First-principles data

Pt5AlP (No. 123) by PBEsol+SOC => electrical resistivity along the a axis at room temperature 27 uOhm cm, electrical resistivity along the c axis at room temperature 16 uOhm cm